DFT results

formula	symmetry	method	remark	energy of mixing ΔE_mix (reference states: BaGa2 and BaGe2, both in space group P6/mmm) [meV atom⁻¹]
Ba4GaGe7	P-6m2, #187	OFR2	doubtful: it includes the strain energy of another functional's geometry	-15.27
BaGaGe	P-6m2, #187	HISS+SOC	doubtful: the cell and its end members may not have kept one structure	-109.4